First-principles data

DFT (PBEsol) run on Zn5S2Se2Te (R3m), (11-20) surface, 6.0 Å film finished: mean distance to the nearest neighbour = 2.351 Å, distance between the film's outermost nuclei = 4.779 Å, shortest distance between two atoms = 2.244 Å
DFT (PBE) run on 6H-zinc(II) sulfide (101̄0), 7.8 Å thick finished: mean distance to the nearest neighbour = 2.237 Å, distance between the film's outermost nuclei = 7.165 Å, shortest distance between two atoms = 2.097 Å
DFT (PBEsol) run on PdNiGeSi (110) (Pmm2, No. 25), 9.3 Å thick finished: mean distance to the nearest neighbour = 2.398 Å, distance between the film's outermost nuclei = 7.194 Å, shortest distance between two atoms = 2.335 Å
DFT (PBE) run on GeSnO4 (Cmmm), (010) surface, 6.6 Å film finished: mean distance to the nearest neighbour = 1.946 Å, distance between the film's outermost nuclei = 6.101 Å, shortest distance between two atoms = 1.859 Å
DFT (PBE) run on In₂PSb (112̄0) (R3̄m, No. 166), 4.0 Å thick finished: mean distance to the nearest neighbour = 2.639 Å, distance between the film's outermost nuclei = 2.851 Å, shortest distance between two atoms = 2.568 Å
PBE+D3(BJ) run on PbHfNP (R3m, No. 160), two-dimensional (2D) nanosheet, thickness of 2 layers finished: mean distance to the nearest neighbour = 2.432 Å, height between the outermost atoms = 11.80 Å, mean spacing of the layers = 7.289 Å
DFT (PBEsol) run on TiGe₂O₆ (C2, No. 5) (remark: doubtful) finished: mean distance to the nearest neighbour = 1.769 Å, mean distance from Ge to its 4 nearest neighbours = 1.769 Å
DFT (PBEsol) run on HfVN2 (P-6m2), (11-20) surface, 3.6 Å film finished: mean distance to the nearest neighbour = 1.975 Å, distance between the film's outermost nuclei = 2.308 Å, shortest distance between two atoms = 1.956 Å
DFT (PBEsol) run on Cd₂As₃I (001) (C2/c, No. 15), 15.6 Å thick finished: mean distance to the nearest neighbour = 2.599 Å, distance between the film's outermost nuclei = 14.66 Å, shortest distance between two atoms = 2.403 Å
DFT (PBE) run on ZrTiGe₂Si₂ (110) (F222, No. 22), 8.8 Å thick finished: mean distance to the nearest neighbour = 2.568 Å, distance between the film's outermost nuclei = 8.004 Å, shortest distance between two atoms = 2.427 Å
DFT (PBEsol) run on Cd₂SSe (110) (P4/mmm, No. 123), 5.5 Å thick finished: mean distance to the nearest neighbour = 2.650 Å, distance between the film's outermost nuclei = 3.245 Å, shortest distance between two atoms = 2.568 Å
r²SCAN+D3(BJ) run on Zn3SiSe (P3m1), sheet, 3 layers finished: mean distance to the nearest neighbour = 2.435 Å, height between the outermost atoms = 17.86 Å, mean spacing of the layers = 6.960 Å
r²SCAN+D3(BJ) run on Sb₄SSe₂Te₃ (Cm, No. 8), two-dimensional (2D) nanosheet, 1L finished: mean distance to the nearest neighbour = 2.872 Å, height between the outermost atoms = 7.045 Å, lattice constant a = 4.124 Å, lattice constant b = 7.143 Å
DFT (PBE) run on W₆Mo (112̄0) (R3̄, No. 148), 17.9 Å thick finished: mean distance to the nearest neighbour = 2.678 Å, distance between the film's outermost nuclei = 16.61 Å, shortest distance between two atoms = 2.518 Å
DFT (PBEsol) run on NaTl-type LiCd (Fd-3m), (111) surface, 7.6 Å film finished: mean distance to the nearest neighbour = 2.792 Å, distance between the film's outermost nuclei = 6.304 Å, shortest distance between two atoms = 2.750 Å
DFT (PBEsol) run on Sc₃AlN₄ (112̄0) (R3̄m, No. 166), 7.8 Å thick finished: mean distance to the nearest neighbour = 2.067 Å, distance between the film's outermost nuclei = 6.188 Å, shortest distance between two atoms = 1.943 Å
DFT (PBE) run on rock-salt silver monochloride (001), 14.0 Å thick finished: mean distance to the nearest neighbour = 2.779 Å, distance between the film's outermost nuclei = 11.35 Å, shortest distance between two atoms = 2.746 Å
DFT (PBEsol) run on NbW₂MoSi₈ (010) (Cmmm, No. 65), 11.9 Å thick finished: mean distance to the nearest neighbour = 2.546 Å, distance between the film's outermost nuclei = 10.43 Å, shortest distance between two atoms = 2.493 Å
r2SCAN meta-GGA run on Nb2Cr2CN (P4mm), (110) surface, 8.6 Å film finished: mean distance to the nearest neighbour = 2.043 Å, distance between the film's outermost nuclei = 6.873 Å, shortest distance between two atoms = 1.971 Å
PBE+D3(BJ) run on BiSbSeTe₂ (Pm, No. 6), two-dimensional (2D) nanosheet, thickness of 2 layers finished: mean distance to the nearest neighbour = 2.956 Å, height between the outermost atoms = 17.50 Å, mean spacing of the layers = 9.998 Å
r2SCAN meta-GGA run on NaMoO₂ (112̄0) (R3̄m, No. 166), 8.5 Å thick finished: mean distance to the nearest neighbour = 2.098 Å, distance between the film's outermost nuclei = 7.793 Å, shortest distance between two atoms = 1.972 Å
DFT (PBEsol) run on Sb₂SSeTe (010) (P2₁/m, No. 11), 6.1 Å thick finished: mean distance to the nearest neighbour = 2.602 Å, distance between the film's outermost nuclei = 4.164 Å, shortest distance between two atoms = 2.422 Å
DFT (PBE) run on PbSi₄Ge₅ (100) (I4̄m2, No. 119), 4.1 Å thick finished: mean distance to the nearest neighbour = 2.457 Å, distance between the film's outermost nuclei = 3.626 Å, shortest distance between two atoms = 2.358 Å
DFT (PBEsol) run on HfFeSe (110) (F4̄3m, No. 216), 4.1 Å thick (remark: doubtful) finished: mean distance to the nearest neighbour = 2.341 Å, distance between the film's outermost nuclei = 2.078 Å, shortest distance between two atoms = 2.308 Å
DFT (PBEsol) run on Ga₅P₃As₂ (112̄0) (R3m, No. 160), 3.9 Å thick finished: mean distance to the nearest neighbour = 2.321 Å, distance between the film's outermost nuclei = 2.630 Å, shortest distance between two atoms = 2.282 Å
DFT (PBEsol) run on PbSO3 (P21/m), (010) surface, 8.0 Å film finished: mean distance to the nearest neighbour = 1.736 Å, distance between the film's outermost nuclei = 7.591 Å, shortest distance between two atoms = 1.519 Å
DFT (PBE) run on ferroelectric lithium metaniobate (112̄0), 5.2 Å thick finished: mean distance to the nearest neighbour = 1.859 Å, distance between the film's outermost nuclei = 4.870 Å, shortest distance between two atoms = 1.791 Å
DFT (PBEsol) run on BaHfN₂ (112̄0) (R3m, No. 160), 5.5 Å thick finished: mean distance to the nearest neighbour = 2.121 Å, distance between the film's outermost nuclei = 4.272 Å, shortest distance between two atoms = 1.942 Å
DFT (PBEsol) run on Sn2SbBr (P-6m2), (11-20) surface, 4.3 Å film finished: mean distance to the nearest neighbour = 2.906 Å, distance between the film's outermost nuclei = 2.252 Å, shortest distance between two atoms = 2.890 Å
PBE+D3(BJ) run on indium(II) sulfide (C2/m, No. 12), two-dimensional (2D) nanosheet, 1L finished: mean distance to the nearest neighbour = 2.541 Å, height between the outermost atoms = 3.149 Å, lattice constant a = 3.913 Å, lattice constant b = 11.01 Å
DFT (PBE) run on ZrPtGe₂ (100) (Pmn2₁, No. 31), 8.2 Å thick finished: mean distance to the nearest neighbour = 2.617 Å, distance between the film's outermost nuclei = 6.585 Å, shortest distance between two atoms = 2.495 Å
DFT (PBE) run on TiIrSi₂ (010) (Pmc2₁, No. 26), 14.0 Å thick finished: mean distance to the nearest neighbour = 2.412 Å, distance between the film's outermost nuclei = 13.51 Å, shortest distance between two atoms = 2.323 Å